Computed values

1. bare buckled-dimer Si(100)-p(2×2) surface, band of the rock of CH3 bonded to Si (mixed with the antisymmetric Si-C stretch of CH3 bonded to Si; the 2nd highest in wavenumber of 3 such; 2 modes per cell) at the reacting site after the step SiMe3Cl → SiMe3* + Cl*, cell area 1.2 nm²: GGA-PBEsol (remark: not checked against measurements; the product may have lower forms) infrared intensity per cell for polarization perpendicular to the surface 0.4 km/mol
2. α-cristobalite SiO2(101) surface with 4.9 single silanol groups per nm², band of the C-C stretch of CH bonded to two C and Hf (mixed with the rock of CH3 bonded to N; skeletal bend at Hf bonded to five C, two N and O; the lower in wavenumber of 2 such; one mode per cell) at the reacting site before the step O-Hf(C5H5)(NMe2)2* → O-HfH(C5H5)(NMe2)* + MeN=CH2 (earlier: HfCp(NMe2)3 binds at O-H and loses NMe2 as HNMe2), cell area 1.6 nm²: GGA-PBEsol (remark: not checked against measurements; rough, from few k-points) IR band intensity per simulation cell (sum over both field directions parallel to the surface) 0.2 km/mol